Formula	Case	Theory	Remark	Result
AlCl3 adsorbed on GaN(0001), with NH2 on three in four of the top Ga atoms and NH3 on the rest	coverage 0.95 per nm², intact	rev-vdW-DF2//r2SCAN+rVV10	not checked against measurements; the slab has an unscreened polarization field	adsorption energy (against half a free Al2Cl6 molecule) -1.02 eV
clean β2(2×4)-reconstructed GaAs(001)	reaction P2(g) → P2* (adsorption of a growth species), 2.55 nm² simulation cell	HSE06-D3(BJ)//r2SCAN+rVV10	not checked against measurements	adsorption energy (negative if bound) -1.50 eV
single CO molecule on freestanding graphene with a pore formed by removing one six-carbon ring and capping each of the 6 edge atoms with one H	-	rev-vdW-DF2 on r2SCAN+rVV10 geometries	r2SCAN+rVV10 missed its lab check on the few such cases measured	adsorption energy (in its physisorption well, negative if bound) -0.173 eV
dimethylaluminum chloride on clean AlN(10-10)	non-dissociative adsorption, θ = 1.08 nm⁻²	ωB97M-V//r2SCAN+rVV10	not checked against measurements; at best metastable, as a reacted form is lower in r2SCAN+rVV10	adsorption energy (against half a free [AlMe2Cl]2 molecule) -2.82 eV
AlMe2Cl adsorbed on α-cristobalite SiO2(101) with 4.9 F per nm²	non-dissociative adsorption, θ = 0.61 nm⁻²	HSE06-D3//r2SCAN+rVV10	not checked against measurements	adsorption energy (against half a free [AlMe2Cl]2 molecule) 0.06 eV
AlMe3 adsorbed on fluorinated anatase TiO2(001), with 4.7 terminal F per nm²	non-dissociative adsorption, θ = 0.78 nm⁻²	HSE06-D3//r2SCAN+rVV10	not checked against measurements; the real surface's reconstruction is left out; at best metastable, as a reacted form is lower in r2SCAN+rVV10	adsorption energy (against half a free Al2Me6 molecule) -0.91 eV
dimethylaluminum chloride (DMAC) adsorbed on H-terminated Ge(110) with one H per outermost Ge atom	non-dissociative adsorption, θ = 0.74 nm⁻²	HSE06-D3//r2SCAN+rVV10	not checked against measurements	adsorption energy (against half a free [AlMe2Cl]2 molecule) 0.04 eV
AlMe2Cl adsorbed on bare monoclinic HfO2(001)	non-dissociative adsorption, θ = 0.95 nm⁻²	RPBE-D3//r2SCAN+rVV10	not checked against measurements; the surface is metastable, as it has a lower form; a bond of the surface opens	adsorption energy (against half a free [AlMe2Cl]2 molecule) -2.11 eV
AlCl3 adsorbed on amorphous Si3N4 with 4.3 NH2 and 4.3 NH per nm²	non-dissociative adsorption, θ = 0.86 nm⁻²	HSE06-D3//r2SCAN+rVV10	not checked against measurements; one small patch, and a learned potential made the glass; the surface is metastable, as it has a lower form	adsorption energy (against half a free Al2Cl6 molecule) -2.02 eV
AlMe2Cl adsorbed on bare β-Ga2O3(010)	coverage 0.73 per nm², intact	ωB97M-V//r2SCAN+rVV10	not checked against measurements; the surface is metastable, as it has a lower form; at best metastable, as a reacted form is lower in r2SCAN+rVV10	adsorption energy (against half a free [AlMe2Cl]2 molecule) -2.43 eV
one HF molecule on free-standing monolayer h-BN with a triangular nine-atom hole (six B and three N) whose 9 rim atoms each carry one H	-	HSE06-D3(BJ) on r2SCAN+rVV10 geometries	r2SCAN+rVV10 missed its lab check on the few such cases measured	adsorption energy (in its physisorption well on the way in, negative if bound) -0.490 eV; energy relative to the free gas (in its well within the opening) -0.49 eV; adsorption energy (in its physisorption well on the way out, negative if bound) -0.390 eV
AlCl3 on the bare p(2×2)-reconstructed Si(100) surface with buckled dimers	non-dissociative adsorption, θ = 0.85 nm⁻²	RPBE-D3//r2SCAN+rVV10	the same calculation in r2SCAN+rVV10 missed its lab check	adsorption energy (against half a free Al2Cl6 molecule) -1.28 eV
one Ne atom on free-standing monolayer 1H-WS2 with two S vacancies, one in each face and as close as they can be	-	rev-vdW-DF2 on r2SCAN+rVV10 geometries	r2SCAN+rVV10 missed its lab check on the few such cases measured	adsorption energy (in its physisorption well, negative if bound) -0.057 eV
Si/Al3Sc(111) (Al–Sc-terminated surface)	Si coverage 1.1 atoms/nm², lowest-energy site	BEEF-vdW on rescaled rev-vdW-DF2 geometries	the same calculation in rev-vdW-DF2 missed its lab check on pure metals	adsorption energy (Si taken from solid Si, negative if exothermic) -0.30 eV
Cl/NiSi(111) (Ni–Si-terminated surface)	axes b < a < c, 1.3 Cl atoms/nm², most stable site	BEEF-vdW on rescaled rev-vdW-DF2 geometries	the same calculation in rev-vdW-DF2 missed its lab check on pure metals	adsorption energy (Cl taken from gaseous HCl minus ½ H2, negative if exothermic) -1.52 eV
AlCl3 on the unhydroxylated, clean rutile GeO2(110) slab	non-dissociative adsorption, θ = 0.93 nm⁻²	RPBE-D3//r2SCAN+rVV10	not checked against measurements; depends on the slab's thickness	adsorption energy (against half a free Al2Cl6 molecule) -1.43 eV
Cl/RhAl(110) (Al–Rh-terminated surface)	Cl coverage 1.3 atoms/nm², lowest-energy site	r2SCAN+rVV10 on rescaled rev-vdW-DF2 geometries	the same calculation in rev-vdW-DF2 missed its lab check on pure metals	adsorption energy (Cl taken from gaseous HCl minus ½ H2, negative if exothermic) -1.32 eV
B_ad on the (110) face of Mo	B coverage 1.8 atoms/nm², lowest-energy site	r2SCAN+rVV10 on rescaled rev-vdW-DF2 geometries	the same calculation in rev-vdW-DF2 missed its lab check on pure metals	adsorption energy (B taken from gaseous BH3 minus 3/2 H2, negative if exothermic) -0.99 eV
H-covered InP(001)-2×2	reaction GaCl(g) → GaCl* (adsorption of a growth species), one H on each dimer, 1.39 nm² cell	HSE06-D3(BJ)//r2SCAN+rVV10	not checked against measurements	adsorption energy (negative if bound) -1.05 eV
AlMe3 adsorbed on hydroxylated bixbyite In2O3(111), with 3.4 bridging OH per nm²	non-dissociative adsorption, θ = 0.56 nm⁻²	ωB97M-V//r2SCAN+rVV10	not checked against measurements; at best metastable, as a reacted form is lower in r2SCAN+rVV10	adsorption energy (against half a free Al2Me6 molecule) -1.71 eV